Computed values

We ran PBEsol on Cd substituting for Zn (next to 6 Cu and 6 Zn) in Cu4Zn5 (I4/mmm) (1 in 15) and found that its ΔE_sub is 0.6 eV.
We ran SevenNet-0 (machine-learned potential) on a manganese dopant on a titanium site (MnTi) in trigonal TiB2 (P-3m1) (1-in-18 replacement) and found that its ΔE_sub is 2.2 eV.
When a platinum dopant on a palladium site (PtPd) (13-fold site) in orthorhombic Pd3B (Pnma) (1-in-24 replacement) is calculated with PET-OMat-S (machine-learned potential), the ΔE_sub is 0.0 eV.
When Nb2Ta2VAl (C2/m) is calculated with HSE06, the D(E) averaged from about 0.4 eV below to about 0.4 eV above EF is 0.736 states/eV per atom.
When a neutral copper interstitial (Cu_i) in hexagonal GaCuTi4N2 (P-6m2) (pure-element reservoirs, 32-atom supercell) is calculated with LDA (remark: doubtful: it includes the strain energy of another functional's geometry), the E_f is -0.9 eV.
We ran HSE06 on a cadmium dopant on a zirconium site (CdZr) in cubic Co7Zr4Ge6 (Im-3m) (1-in-8 replacement) and found that its ΔE_sub is 2.3 eV.
When the (11-20) surface of MgLa2HfO6 (R-3) (8.6 Å film) is calculated with r²SCAN, the electron affinity is 1.8 eV.
We ran rev-vdW-DF2 on FePt2Ni (C2/m) and found that its D(E) averaged from about 0.4 eV below to about 0.4 eV above EF is 1.021 states/eV per atom, its spin polarization near the Fermi level is -51.56 % and its maximum spin magnetic moment on a single atom is 3.107 μ_B.
When neutral rhodium on the palladium site (RhPd) in tetragonal In4Pd2Rh (I4/mmm) (supercell of 28 atoms) is calculated with HISS, the D(E) averaged from about 0.4 eV below to about 0.4 eV above EF is 0.357 states/eV per atom.
We ran r²SCAN on neutral platinum on the silicon site (PtSi) (5-fold site) in tetragonal PtBaSi3 (I4mm) (pure-element reservoirs, 25-atom supercell) and found that its E_f is -1.2 eV.
When a palladium dopant on an iridium site (PdIr) in cubic GaZnRhIr (F-43m) (doped with 25% palladium) is calculated with PBEsol, the D(E) averaged from about 0.4 eV below to about 0.4 eV above EF is 0.230 states/eV per atom.
When the neutral helium interstitial (He_i) in hexagonal CuKTe (P63/mmc) (supercell of 24 atoms) is calculated with r²SCAN, the maximum atomic displacement in the host lattice is 0.229 Å.
We ran LDA+U on tetragonal Fe2TmSi2 (100) (I4/mmm) (3.9 Å thick film) and found that its computed E_gap is 0.0 eV.
When hexagonal Al6Ga2Co (10-10) (P-62m) (17.8 Å thick film) is calculated with PBEsol, the γ_surf is 1.1 J m-2.
When substitutional tungsten (WSi) (site 2 of 3) in open-framework Si (Si24) (1-in-36 replacement) is calculated with r²SCAN, the net magnetic moment of the simulation cell (spin only) is 2 μ_B and the maximum spin magnetic moment on a single atom is 1.187 μ_B.
We ran r²SCAN on a germanium dopant on an arsenic site (GeAs) (site 1 of 2) in monoclinic RuAsSe (P21) (1-in-12 replacement) and found that its ΔE_sub is 1.0 eV.